Simulation summary

DFT (r2SCAN) run on FePdGe2 (space group P21/m) finished: ΔHf = -0.17 eV per atom
DFT (r2SCAN) run on Pt3CuIn2 (space group P6/mmm) finished: incompressibility = 142 GPa
DFT (r2SCAN) run on Fe6CoPt2 (space group I4/mmm), (112)-oriented surface finished: surface energy σ = 2.31 J m⁻²
DFT (r2SCAN) run on AlCr2TiN4 (space group R-3m) finished: maximum local moment m_max = 2.04 μ_B, μ0M = 0.00 T, magnitude of the spin polarisation P at the Fermi energy = 0.00 %, magnetic energy difference ΔE = E_other − EFM (lowest-energy other order) = -319 meV per magnetic atom
DFT (r2SCAN) run on CdGa2O2 (space group P-3m1) finished: net magnetization = 0.00 μB/atom
DFT (r2SCAN) run on Ag3B2 (space group P4/mmm) finished: net magnetization = 0.00 μB/atom
r²SCAN+rVV10 run on Sc4As2S3 (space group C2/m) finished: ΔHf = -1.93 eV per atom
DFT (r2SCAN) run on W2Tc2H3 (space group Pbam), (110)-oriented surface finished: surface energy σ = 2.27 J m⁻²
DFT (r2SCAN) run on Ca2Pt2O5 (space group P21/m) finished: ΔHf = -1.80 eV per atom
hybrid DFT (HSE06) run on Na21CaZr12O35(NO2) (space group Pm) finished: theoretical energy band gap = 4.28 eV
DFT (r2SCAN) run on Cu4WO5 (space group P42/mcm) finished: ΔHf = -1.19 eV per atom
DFT (r2SCAN) run on CsAgI2 (space group Cmc21), (130) surface (remark: perhaps lowered by a distortion) finished: surface energy σ = 0.15 J m⁻²
DFT (r2SCAN) run on defect chalcopyrite HgAl2Se4 (space group I-4) finished: theoretical energy band gap = 1.94 eV
r²SCAN+rVV10 run on MgIrAs2Se6 (space group Pca21) finished: cell volume per atom = 21.3 Å3/atom
r²SCAN+U+rVV10 run on Bi2FePdO6 (space group Pc) finished: net magnetization = 0.00 μB/atom
DFT (r2SCAN) run on Ta2MnCoRu4 (space group P4/mmm) finished: net magnetization = 0.86 μB/atom
r²SCAN+U run on La4Cr4O11 (space group Pm), (12-1)-oriented surface (remark: may be polar) finished: surface energy σ = 1.37 J m⁻²
DFT (r2SCAN) run on LaFe4Al8 (space group I4/mmm) finished: mass density = 4.83 g/cm³, signed distance to the hull of all other phases (positive above) = -10 meV per atom, cohesive energy = 4.28 eV per atom, electronic DOS g(EF) = 0.49 per eV per atom
r²SCAN+rVV10 run on Ga2SiTe (space group I-42d) finished: mass density = 4.81 g/cm³, signed distance to the hull of all other phases (positive above) = 28 meV per atom, cohesive energy = 3.53 eV per atom
r²SCAN+rVV10 run on Sc2TiSnO6 (space group P-3) finished: cell volume per atom = 13.7 Å3/atom
DFT (PBEsol) run on HfTi2Cr3Ge3 (space group Amm2) finished: cell volume per atom = 14.6 Å3/atom
DFT (r2SCAN) run on TeO3 (space group P-1) finished: r2SCAN electronic dielectric constant = 3.84
DFT (r2SCAN) run on Ag2SeO4 (space group Pnma) finished: net magnetization = 0.00 μB/atom
r²SCAN+rVV10 run on Ba2Al2Se5 (space group C2/c) finished: mass density = 4.45 g/cm³, signed distance to the hull of all other phases (positive above) = 30 meV per atom, cohesive energy = 4.52 eV per atom
r²SCAN+U run on Ni2Ga2O5 (space group Pmma) finished: maximum local moment m_max = 1.68 μ_B, μ0M = 0.00 T, magnetic energy difference ΔE = E_other − EFM (lowest-energy other order) = -84 meV per magnetic atom
DFT (r2SCAN) run on ZnGeF4 (space group P21) finished: cell volume per atom = 14.0 Å3/atom
DFT (r2SCAN) run on CaPtW3O12 (space group R-3) finished: G = 16 GPa, Young modulus = 37 GPa
r²SCANh run on Cu3BeO4 (space group P42/mmc) finished: theoretical direct band gap = 1.84 eV, mass density = 5.69 g/cm³, signed distance to the hull of all other phases (positive above) = 19 meV per atom
DFT (r2SCAN) run on Ru4B5 (space group P63/mmc) finished: mass density = 8.76 g/cm³, signed distance to the hull of all other phases (positive above) = 0 meV per atom, cohesive energy = 6.60 eV per atom, electronic DOS g(EF) = 0.23 per eV per atom
DFT (r2SCAN) run on BiNbReO6 (space group P21), (010)-oriented surface finished: surface energy σ = 1.02 J m⁻²
DFT (r2SCAN) run on Ba2Ru3O9 (space group I23), (100)-oriented surface finished: surface energy σ = 0.96 J m⁻²
r²SCAN+U run on CuFeRu2O6 (space group C2/m) finished: ΔHf = -1.19 eV per atom